DFT results

r²SCAN run on NiRh2S4 (Fd-3m) finished: nickel electric field gradient (V_zz) = 0.46 ×10²¹ V/m², Ni-site field-gradient asymmetry parameter = 0.00, magnitude of the Ni quadrupole coupling constant = 1.79 MHz, highest zero-field quadrupole resonance frequency of the Ni nuclei = 0.895 MHz, rhodium electric field gradient (V_zz) = -5.27 ×10²¹ V/m², Rh-site field-gradient asymmetry parameter = 0.00
r²SCAN+rVV10 run on ordered TiTe0.5Se1.5 (No. 6) finished: ρλ product along the least favorable axis = 244 ×10⁻¹⁶ Ω m²
r²SCAN run on LaGd3V4O16 (No. 21) finished: lanthanum electric field gradient (V_zz) = -2.48 ×10²¹ V/m², La-site field-gradient asymmetry parameter = 0.11, magnitude of the La quadrupole coupling constant = 12.3 MHz, highest zero-field quadrupole resonance frequency of the La nuclei = 2.64 MHz
r²SCAN run on CaRh2Ga5 (No. 71) finished: unscreened Drude plasma energy = 4.76 eV, minimum unscreened plasma energy over polarizations = 4.19 eV, lowest plasmon frequency = 14.34 eV, plasmonic quality factor −ε_1/ε_2 at 633 nm = 0.28, α_s (opaque sample) = 37 %, visible light transmittance of a 10 nm film = 24 %
r²SCAN+rVV10 run on Na2UGeSe4 (No. 10) finished: splitting between the top valence band and the next same-spin band = 0.37 eV
r²SCAN run on Rh3Pt2Ga3 (Immm) finished: density of states at the Fermi level = 0.62 per eV per atom
r²SCAN run on CaLaMgTaO6 (Pc) finished: minimum Ta–O interatomic distance = 1.98 Å, minimum Mg–O interatomic distance = 2.07 Å, minimum Ca–O interatomic distance = 2.36 Å, minimum La–O interatomic distance = 2.38 Å
r²SCAN+rVV10 run on K2NaAlAs2 (No. 72) finished: hole effective mass along [001] = 0.91 m_e, hole effective mass along [100] = 2.5 m_e
r²SCAN run on PtAgBi (F-43m) finished: G = 14.0 GPa, modulus of elasticity = 40.2 GPa, Poisson ratio (ν) = 0.43, theoretical density = 12.5 g/cm3, bulk modulus of elasticity = 102 GPa, universal anisotropy = 0.01
r²SCAN run on Pd3Ag4Au4 (No. 38) finished: mean imaginary dielectric constant ε₂ due to interband transitions at wavelengths of 800 to 2500 nm = 34
r²SCAN+rVV10 run on Cu2ZnNiTe4 (No. 121) finished: copper electric field gradient (V_zz) = -0.01 ×10²¹ V/m², zinc electric field gradient (V_zz) = 0.61 ×10²¹ V/m², Zn-site field-gradient asymmetry parameter = 0.00, magnitude of the Zn quadrupole coupling constant = 1.79 MHz, highest zero-field quadrupole resonance frequency of the Zn nuclei = 0.537 MHz, tellurium electric field gradient (V_zz) = 4.03 ×10²¹ V/m²
r²SCAN run on HfTa2Nb2 (No. 166) finished: imaginary dielectric function ε_2 (interband only) at 3 eV = 15, imaginary dielectric function ε_2 (interband only) at 5 eV = 18
r²SCAN run on Lu3Ru2Ge3 (No. 63) finished: ruthenium electric field gradient (V_zz) = -6.06 ×10²¹ V/m², Ru-site field-gradient asymmetry parameter = 0.54, magnitude of the Ru quadrupole coupling constant = 67.5 MHz, highest zero-field quadrupole resonance frequency of the Ru nuclei = 19.2 MHz
r²SCAN run on RhInSb (No. 216) finished: G = 30.7 GPa, modulus of elasticity = 84.4 GPa, Poisson ratio (ν) = 0.38, theoretical density = 8.81 g/cm3, bulk modulus of elasticity = 113 GPa, universal anisotropy = 0.05
r²SCAN run on BaNi2Al2 (No. 129) finished: barium 5p occupation number per atom = 5.9, centroid of the occupied Ba 5p PDOS (E_F = 0) = -13.28 eV, nickel 3d occupation number per atom = 9.0, centroid of the occupied Ni 3d PDOS (E_F = 0) = -1.82 eV, aluminum 3p occupation number per atom = 2.4, centroid of the occupied Al 3p PDOS (E_F = 0) = -2.63 eV
r²SCAN+rVV10 run on Cs2RbYBr6 (No. 14) finished: E above hull = 24 meV/atom, cohesive energy E_c = 3.68 eV/atom, theoretical density = 3.78 g/cm3
r²SCAN run on YPt2In3 (No. 191) finished: yttrium electric field gradient (V_zz) = 5.82 ×10²¹ V/m², Y-site field-gradient asymmetry parameter = 0.00, indium electric field gradient (V_zz) = -12.6 ×10²¹ V/m², In-site field-gradient asymmetry parameter = 0.53, magnitude of the In quadrupole coupling constant = 236 MHz, highest zero-field quadrupole resonance frequency of the In nuclei = 38.4 MHz
GW (G₀W₀@r²SCAN) run on CdZnTe2 (Cm) finished: calculated energy band gap = 2.1 eV
r²SCAN run on Y2RuAl3 (No. 166) finished: formation energy from the elements = -0.6 eV/atom
r²SCAN run on ZrPS (No. 129) finished: ρλ product along the least favorable axis = 76.5 ×10⁻¹⁶ Ω m²
r²SCAN run on Sc3Mg5 (No. 65) finished: volume = 23 Å³/atom
r²SCAN+rVV10 run on CsCeCdS3 (No. 63) finished: cesium 5p occupation number per atom = 6.0, occupied Cs 5p band centre relative to the VBM = -9.19 eV, cerium 5d occupation number per atom = 1.8, cerium 4f occupation number per atom = 1.3, occupied Ce 4f band centre relative to the VBM = -0.31 eV, cadmium 4d occupation number per atom = 10
r²SCAN shifted to the HSE06 gap run on AgGe2AsS6 (C2/c) finished: long-wavelength refractive index = 2.75, ε_inf = 7.58, index of refraction n for 589 nm light = 3.11, long-wavelength birefringence = 0.357, optical anisotropy Δn (589 nm) = 0.508, direct absorption edge (α = 1 μm⁻¹) = 2.28 eV
r²SCAN run on MgZn2Ga (Cmcm) finished: magnesium electric field gradient (V_zz) = 0.69 ×10²¹ V/m², Mg-site field-gradient asymmetry parameter = 0.74, magnitude of the Mg quadrupole coupling constant = 3.33 MHz, highest zero-field quadrupole resonance frequency of the Mg nuclei = 0.918 MHz, zinc electric field gradient (V_zz) = -2.16 ×10²¹ V/m², Zn-site field-gradient asymmetry parameter = 0.51